Simulation summary

band alignment (HSE06, as a correction to r²SCAN+rVV10) gives BiLi2NaCl6 (0001) in R-3 (against: GaAs) a ΔEc relative to GaAs (HSE06) of 1.13 eV, a HSE06 hole injection barrier from GaAs of 2.40 eV and a lowest carrier injection barrier from GaAs calculated with the HSE06 hybrid functional of 1.13 eV.
band alignment (HSE06, as a correction to r²SCAN+rVV10) predicts that BiLuCl6 (10-11) in R-3 (against: GaAs) has a ΔEc relative to GaAs (HSE06) of 0.79 eV, a HSE06 hole injection barrier from GaAs of 2.40 eV and a lowest carrier injection barrier from GaAs calculated with the HSE06 hybrid functional of 0.79 eV.
band alignment (HSE06, as a correction to r²SCAN+rVV10) gives α-Ga2O3 (0001) (against: GaAs) a ΔEc relative to GaAs (HSE06) of 0.78 eV, a HSE06 hole injection barrier from GaAs of 2.47 eV and a lowest carrier injection barrier from GaAs calculated with the HSE06 hybrid functional of 0.78 eV.
band alignment (HSE06, as a correction to r²SCAN+rVV10) predicts that MgBiLiCl6 (0001) in R3 (against: GaAs) has a ΔEc relative to GaAs (HSE06) of 0.22 eV, a HSE06 hole injection barrier from GaAs of 2.98 eV and a lowest carrier injection barrier from GaAs calculated with the HSE06 hybrid functional of 0.22 eV.